Zr (#194), solute Ag atoms by optB86b-vdW on r²SCAN geometries (remark: the same calculation in r2SCAN missed its lab check on differences between solutes) => equilibrium Ea for diffusion via vacancies, from the ground-state site 2.90 eV
Rh (#225), solute Co atoms by r²SCAN (remark: this method missed its lab check on differences between solutes) => equilibrium Ea for diffusion via vacancies, from the ground-state site 3.46 eV
Nb (#229), solute W atoms by r²SCAN (remark: this method missed its lab check on differences between solutes) => equilibrium Ea for diffusion via vacancies, from the ground-state site 4.17 eV
Ir (#225), solute Hf atoms by optB86b-vdW on r²SCAN geometries (remark: the same calculation in r2SCAN missed its lab check on differences between solutes) => equilibrium Ea for diffusion via vacancies, from the ground-state site 4.21 eV